amorphous HfO₂ with 6.7×10¹⁴ OH/cm², reaction O-H* + HfCp(NMe2)3 → O-Hf(C5H5)(NMe2)2* + HNMe2 (HfCp(NMe2)3 = (cyclopentadienyl)tris(dimethylamido)hafnium) at a full inhibitor layer of butanethiol (bound by BuSH + OH* → C4H9S* + H2O; 3.3 per nm²), less one molecule per cell,, 1.19 nm² cell, gas at 10 Pa by transition-state theory on r2SCAN+rVV10 (remark: not checked against measurements; an unconfirmed saddle; one patch of a glass that a learned potential made; with estimated vibrations) => Arrhenius E_a of the reaction from the adsorbed state at 250 °C 0.02 eV, base-10 logarithm of the Arrhenius A factor for reaction from the adsorbed precursor state in s⁻¹ at 250 °C 11.5, log10 of the surface reaction rate constant relative to the adsorbed state, k in s⁻¹, T = 250 °C 11.3, log10 of the reaction probability per surface collision at 250 °C -2.6
amorphous SiO₂ with 4.1×10¹⁴ OH/cm², reaction O-H* + MoCl5 → O-MoCl4* + HCl at a full inhibitor layer of trimethoxy(phenyl)silane (bound by SiPh(OMe)3 + H* → SiC8H11O2* + CH4O; 2.1 per nm²), less one molecule per cell,, 1.45 nm² cell, gas at 10 Pa by transition-state theory on optB88-vdW//r2SCAN+rVV10 (remark: not checked against measurements; one patch of a glass that a learned potential made; the reference layer relaxed to a lower form; the slab has a lower form; with estimated vibrations) => Arrhenius E_a of the reaction from the adsorbed state at 400 °C 1.19 eV, log10 of the surface reaction rate constant relative to the adsorbed state, k in s⁻¹, T = 400 °C 4.3, log10 of the back-reaction rate constant in s⁻¹ at 400 °C 5.3, Arrhenius-form activation energy for release of the gaseous product from the surface at 400 °C 0.28 eV, log10 k in s⁻¹ for the product desorption step at 400 °C 12.2, log10 of the reaction probability per surface collision at 400 °C -3.4
native copper oxide modeled as Cu₂O(100) with 5.6 bridging OH nm⁻², reaction O-H* + MoCl5 → O-MoCl4* + HCl at a full inhibitor layer of bis(dimethylamino)dimethylsilane (bound by SiMe2(NMe2)2 + H* → SiC4H12N* + C2H7N; 1.4 per nm²), 1.43 nm² cell, gas at 10 Pa by transition-state theory on r2SCAN+rVV10 (remark: not checked against measurements; an unconfirmed saddle; with estimated vibrations) => Arrhenius E_a of the reaction from the adsorbed state at 400 °C 0.83 eV, base-10 logarithm of the Arrhenius A factor for reaction from the adsorbed precursor state in s⁻¹ at 400 °C 13.2, log10 of the surface reaction rate constant relative to the adsorbed state, k in s⁻¹, T = 400 °C 7.0, log10 of the back-reaction rate constant in s⁻¹ at 400 °C 8.0, log10 of the reaction probability per surface collision at 400 °C 0.0
amorphous Si3N4 with 4.3 NH2 and 4.3 NH per nm², reaction NH2* + AcOH → OAc* + NH3 (AcOH = acetic acid), 1.16 nm² cell, gas at 10 Pa by transition-state theory on r2SCAN+rVV10 (remark: this method missed its lab check on sticking probabilities; an unconfirmed saddle; its edge-sharing tetrahedra may be unusually reactive; one patch of a glass that a learned potential made; the slab has a lower form; with estimated vibrations) => Arrhenius E_a of the reaction from the adsorbed state at 250 °C 0.80 eV, base-10 logarithm of the Arrhenius A factor for reaction from the adsorbed precursor state in s⁻¹ at 250 °C 13.3, log10 of the surface reaction rate constant relative to the adsorbed state, k in s⁻¹, T = 250 °C 5.6, log10 of the back-reaction rate constant in s⁻¹ at 250 °C 4.6, log10 of the reaction probability per surface collision at 250 °C -3.5
hydroxylated monoclinic ZrO2(-111), with 4.5 bridging OH per nm², reaction [C4H10O3P]H* + Hf(NMe2)4 → [C4H10O3P]Hf(NMe2)3* + HNMe2 (Hf(NMe2)4 = tetrakis(dimethylamido)hafnium) at a full inhibitor layer of butylphosphonic acid (bound by BuPO3H2 + OH* → PC4H10O3* + H2O; 4.5 per nm²), less one molecule per cell,, 1.33 nm² cell, gas at 10 Pa by transition-state theory on ωB97M-V//r2SCAN+rVV10 (remark: not checked against measurements; from a constrained structure, not a true saddle; the reference layer relaxed to a lower form; the top may be a constrained point on the way into the layer; with estimated vibrations) => Arrhenius E_a of the reaction from the adsorbed state at 250 °C 0.02 eV, log10 of the surface reaction rate constant relative to the adsorbed state, k in s⁻¹, T = 250 °C 6.8, log10 of the reaction probability per surface collision at 250 °C -4.5
bare Ru(0001), reaction MoCl5 → MoCl4* + Cl* at a full inhibitor layer of butanal (bound by butanal → C4H7O* + ½ H2; 3.8 per nm²), less one molecule per cell,, 1.57 nm² cell, gas at 10 Pa by transition-state theory on rev-vdW-DF2//r2SCAN+rVV10 (remark: not checked against measurements; from a constrained structure, not a true saddle; the inhibitors move aside, over an unknown barrier; with estimated vibrations) => Arrhenius E_a of the reaction from the adsorbed state at 400 °C 0.24 eV, log10 of the surface reaction rate constant relative to the adsorbed state, k in s⁻¹, T = 400 °C 11.4, log10 of the back-reaction rate constant in s⁻¹ at 400 °C 11.7, log10 of the forward rate per site in s⁻¹ at 400 °C, ignoring the reverse reaction 4.1
a-WO₃ surface (4.1 OH nm⁻²) representing the native oxide of tungsten, reaction O-H* + Ru(cymene)(chd) → O-Ru(chd)(cymene·H)* (Ru(cymene)(chd) = (1,3-cyclohexadiene)(p-cymene)ruthenium), 1.46 nm² cell, gas at 10 Pa by transition-state theory on r2SCAN+rVV10 (remark: this method missed its lab check on sticking probabilities; a lower path may exist; an electron probably moves on adsorption; one patch of a glass that a learned potential made; the adsorbed molecule is an ion) => Arrhenius E_a of the reaction from the adsorbed state at 250 °C 1.86 eV, base-10 logarithm of the Arrhenius A factor for reaction from the adsorbed precursor state in s⁻¹ at 250 °C 13.5, log10 of the surface reaction rate constant relative to the adsorbed state, k in s⁻¹, T = 250 °C -4.4, log10 of the forward rate per site in s⁻¹ at 250 °C, ignoring the reverse reaction -8.0
bare Mo(110), reaction [C6H5N]H* + Mo(NtBu)2(NMe2)2 → [C6H5N]Mo(NtBu)2(NMe2)* + HNMe2 (Mo(NtBu)2(NMe2)2 = bis(tert-butylimido)bis(dimethylamido)molybdenum) at a full inhibitor layer of aniline (bound by aniline → C6H6N* + ½ H2; 2.6 per nm²), 1.54 nm² cell, gas at 10 Pa by transition-state theory on rev-vdW-DF2//r2SCAN+rVV10 (remark: not checked against measurements; from a constrained structure, not a true saddle; with estimated vibrations) => Arrhenius E_a of the reaction from the adsorbed state at 250 °C 1.53 eV, log10 of the surface reaction rate constant relative to the adsorbed state, k in s⁻¹, T = 250 °C -5.2, log10 of the back-reaction rate constant in s⁻¹ at 250 °C 8.8, log10 of the reaction probability per surface collision at 250 °C -18.7